Calculated properties

Gd2HgO4 in C2/m, temperature: 300, mass of: Hg, mass: 40.0 by Boltzmann equation in r2SCAN, with Hg's mass set to 40 (remark: without scattering by spins) → lattice thermal conductivity along b at 300 K by the Boltzmann equation in r2SCAN, with one element's mass changed 6.90 W/(m K), lattice thermal conductivity along c at 300 K by the Boltzmann equation in r2SCAN, with one element's mass changed 5.36 W/(m K)
GaHf2N in P63/mmc, hexagonal, temperature: 300, mass of: Ga, mass: 7.0 by Boltzmann equation in r2SCAN+rVV10, with Ga's mass set to 7 (remark: without scattering by electrons; metallic, and in good metals electrons carry most of the heat; the lattice part leaves out scattering by electrons, so may be too high) → lattice thermal conductivity along b at 300 K by the Boltzmann equation in r2SCAN, with one element's mass changed 61.65 W/(m K), lattice thermal conductivity along c at 300 K by the Boltzmann equation in r2SCAN, with one element's mass changed 34.60 W/(m K)
CuGaHg2Se4 in I-42m, tetragonal, temperature: 300, mass of: Hg, mass: 65.4 by Boltzmann equation in r2SCAN+rVV10, with Hg's mass set to 65.4 (remark: without scattering by electrons) → lattice thermal conductivity along b at 300 K by the Boltzmann equation in r2SCAN, with one element's mass changed 1.34 W/(m K), lattice thermal conductivity along c at 300 K by the Boltzmann equation in r2SCAN, with one element's mass changed 1.05 W/(m K)
CdGa4MnS8 in P-4, tetragonal, temperature: 300, mass of: Cd, mass: 65.4 by Boltzmann equation in r2SCAN+rVV10, with Cd's mass set to 65.4 (remark: without scattering by spins) → lattice thermal conductivity along b at 300 K by the Boltzmann equation in r2SCAN, with one element's mass changed 8.14 W/(m K), lattice thermal conductivity along c at 300 K by the Boltzmann equation in r2SCAN, with one element's mass changed 10.83 W/(m K)